Calculated properties

| crystal | symmetry | system | method | remark | result | expt. |
|---|---|---|---|---|---|---|
| NiCoTiSi2(100) slab | I-4m2 | 5.4 Å thick film | DFT-LDA | - | computed energy gap 0.00 eV | - |
| Hg5Se2Te3 | Imm2 | - | PET-OMat-S (machine-learned potential) | - | volume 34.4 Å³ per atom | - |
| WAu | Pm-3m | - | EAM (force field) | doubtful: the cell and its end members may not have kept one structure | ΔH_mix from the Im-3m end members W and Au 669.9 meV atom⁻¹ | - |
| SnSiO4 | C2 | - | MACE-MPA-0 (machine-learned potential) | - | lowest ω_opt(Γ) (< 0 if imaginary) 74.17 cm-1 | - |
| MoWTa(010) slab | Fmm2 | 6.8 Å thick film | GGA-PBEsol | - | density of electronic states g(E) within roughly 0.2 eV on either side of the Fermi level 0.945 states/eV per atom | - |
| cubic perovskite SnBaO3 | - | - | PW91 | - | bulk modulus 138 GPa | bulk modulus = 145.87 GPa (ceramic, 298 K, 95% dense, derived from measured E and G) |
| Hf2SSe3 | P3m1 | arsenic dopant on a sulfur site, 1 of 4 replaced | PBE+D3(BJ) | - | lattice parameter a 3.685 angstrom; c 11.93 angstrom; ⟨d⟩ from the doped site to its 3 NNs 2.650 angstrom; ΔV/V (per-atom volumes) -1.062 % | - |
| GaInP2(11-20) slab | P3m1 | 6.0 Å thick film | MACE-MPA-0+D3(BJ) (machine-learned potential) | - | surface energy per unit area 0.75 J/m2 | - |
| TiHfN(010) slab | Cmmm | 11.2 Å thick film | GGA-PBEsol | - | work function 3.64 eV | - |
| NbVC | P3m1 | - | GGA-PBEsol | - | computed energy gap 0.00 eV | - |
| Sn4GeSeTe4(11-20) slab | R3m | 4.3 Å thick film | WC | - | electron affinity 3.74 eV | - |
| InGaSSe | R3m | - | r2SCAN+D3(BJ) | - | lattice parameter a 3.799 angstrom; c 48.58 angstrom | - |
| PbSnSeTe | R3m | - | rVV10 | - | computed maximum bandgap in the neighbourhood of the Fermi energy 0.405 eV; computed highest occupied to lowest unoccupied eigenvalue gap 0.405 eV | - |
| AuLiS | Fddd | neutral lithium interstitial, relative to the pure elements, supercell of 24 atoms | SCAN | doubtful: it includes the strain energy of another functional's geometry | E_form 0.20 eV | - |
| NbTaAl2Pb4O12 | I4/mmm | neutral oxygen vacancy defect (next to 1 Al and 1 Nb), 40-atom host supercell | GGA-PBE | doubtful | net spin magnetic moment per cell 0.222 μB; largest on-site spin moment 0.007 μB | - |
| NiCo3Si8 | Pm-3m | silver dopant on a nickel site, 1 of 4 replaced | GGA-PBEsol | doubtful | substitutional energy 2.83 eV | - |